In5N2Sb3 [Cm, monoclinic] by PET-MAD-S 1.6 (machine-learned potential) -> GH 25.81 GPa, polycrystalline Young's modulus (Hill) 68.18 GPa, Hill-averaged Poisson ratio 0.321, longitudinal sound velocity vl (polycrystalline) 3.932 km/s, polycrystalline transverse sound velocity 2.020 km/s, Debye temperature derived from elastic moduli 229.1 K
ordered SrCuSn0.5Ge1.5 [Amm2, orthorhombic] by PET-OMAD-S (machine-learned potential) -> GH 32.69 GPa, polycrystalline Young's modulus (Hill) 82.72 GPa, Hill-averaged Poisson ratio 0.265, longitudinal sound velocity vl (polycrystalline) 4.055 km/s, polycrystalline transverse sound velocity 2.292 km/s, Debye temperature derived from elastic moduli 273.7 K
NiAs-type palladium antimonide by PBEsol (remark: doubtful: differences from other cells or methods may come from unequal k-meshes, smearings or other settings) -> GH 34.51 GPa, polycrystalline Young's modulus (Hill) 94.61 GPa, single-crystal elastic constant C11 159.6 GPa, single-crystal elastic constant C12 114.4 GPa, single-crystal elastic constant C13 90.96 GPa, single-crystal elastic constant C33 187.7 GPa
TaW2Mo13 [P4/mmm, tetragonal] by PBEsol -> GH 129.2 GPa, polycrystalline Young's modulus (Hill) 336.5 GPa, single-crystal elastic constant C11 492.6 GPa, single-crystal elastic constant C12 179.3 GPa, single-crystal elastic constant C13 178.2 GPa, single-crystal elastic constant C33 493.4 GPa
MnNi [Cmmm, orthorhombic] by PET-OMat-S (machine-learned potential) -> GH 81.31 GPa, polycrystalline Young's modulus (Hill) 210.2 GPa, Hill-averaged Poisson ratio 0.292, longitudinal sound velocity vl (polycrystalline) 5.796 km/s, polycrystalline transverse sound velocity 3.140 km/s, Debye temperature derived from elastic moduli 463.0 K; vs experimental value: MnNi (L1_0, P4/mmm): Debye temperature 422 K (calorimetric, low-temperature specific heat)
Ir2PtCu [P4/mmm] by SevenNet-l3i5 (machine-learned potential) -> GH 82.98 GPa, polycrystalline Young's modulus (Hill) 225.2 GPa, single-crystal elastic constant C11 461.2 GPa, single-crystal elastic constant C12 161.3 GPa, single-crystal elastic constant C13 231.4 GPa, single-crystal elastic constant C33 263.3 GPa
ordered Sn0.125Si0.875 [P-4m2, tetragonal], in the unit cell of GeSi7 by PET-OMAD-S (machine-learned potential) -> GH 39.41 GPa, polycrystalline Young's modulus (Hill) 104.9 GPa, single-crystal elastic constant C11 164.2 GPa, single-crystal elastic constant C12 63.16 GPa, single-crystal elastic constant C13 84.55 GPa, single-crystal elastic constant C33 136.5 GPa
CaCoPdGe2 [I-4m2, tetragonal] by PET-OMat-S (machine-learned potential) -> GH 35.17 GPa, polycrystalline Young's modulus (Hill) 92.47 GPa, single-crystal elastic constant C11 126.3 GPa, single-crystal elastic constant C12 41.01 GPa, single-crystal elastic constant C13 71.28 GPa, single-crystal elastic constant C33 140.4 GPa
WCrO6 [P4/nmm] by PET-OMAD-S (machine-learned potential) -> GH 46.24 GPa, polycrystalline Young's modulus (Hill) 108.8 GPa, single-crystal elastic constant C11 231.9 GPa, single-crystal elastic constant C12 94.49 GPa, single-crystal elastic constant C13 35.74 GPa, single-crystal elastic constant C33 22.78 GPa
V2CrGaO6 [R3] by PET-OMat-S (machine-learned potential) -> GH 77.23 GPa, polycrystalline Young's modulus (Hill) 204.7 GPa, single-crystal elastic constant C11 314.4 GPa, single-crystal elastic constant C12 161.9 GPa, single-crystal elastic constant C13 134.0 GPa, single-crystal elastic constant C33 279.2 GPa
Lu2ScInN [P4/mmm], on the lattice of Y2ScInN by PET-OMat-S (machine-learned potential) -> GH 62.43 GPa, polycrystalline Young's modulus (Hill) 146.8 GPa, single-crystal elastic constant C11 146.4 GPa, single-crystal elastic constant C12 31.18 GPa, single-crystal elastic constant C13 41.05 GPa, single-crystal elastic constant C33 162.9 GPa
Pb2HgSSe2 [Cmc21, orthorhombic] by MACE-MPA-0 (machine-learned potential) -> GH 13.16 GPa, polycrystalline Young's modulus (Hill) 32.72 GPa, Hill-averaged Poisson ratio 0.243, longitudinal sound velocity vl (polycrystalline) 2.254 km/s, polycrystalline transverse sound velocity 1.312 km/s, Debye temperature derived from elastic moduli 140.8 K
Ca2RuAsO6 [C2/m, monoclinic] by MACE-MPA-0 (machine-learned potential) -> GH 41.56 GPa, polycrystalline Young's modulus (Hill) 114.5 GPa, Hill-averaged Poisson ratio 0.378, longitudinal sound velocity vl (polycrystalline) 6.458 km/s, polycrystalline transverse sound velocity 2.862 km/s, Debye temperature derived from elastic moduli 425.7 K
In2Ga3As2Bi3 [Imm2] by SevenNet-0 (machine-learned potential) -> GH 12.88 GPa, polycrystalline Young's modulus (Hill) 34.55 GPa, Hill-averaged Poisson ratio 0.341, longitudinal sound velocity vl (polycrystalline) 2.898 km/s, polycrystalline transverse sound velocity 1.422 km/s, Debye temperature derived from elastic moduli 150.2 K
ordered CdSn0.5Ge0.5P1.5As0.5 [Pm, monoclinic] by MACE-MPA-0 (machine-learned potential) -> GH 14.45 GPa, polycrystalline Young's modulus (Hill) 39.76 GPa, Γ-point frequency of the computational cell's topmost phonon branch 328.3 cm-1, configurational energy (P1 ordering taken as zero) 56.96 meV per atom, Hill-averaged Poisson ratio 0.376, longitudinal sound velocity vl (polycrystalline) 3.943 km/s
W2Ru3Ni [Cm, monoclinic] by MACE-MPA-0 (machine-learned potential) -> GH 81.83 GPa, polycrystalline Young's modulus (Hill) 221.7 GPa, Hill-averaged Poisson ratio 0.354, longitudinal sound velocity vl (polycrystalline) 5.063 km/s, polycrystalline transverse sound velocity 2.404 km/s, Debye temperature derived from elastic moduli 332.0 K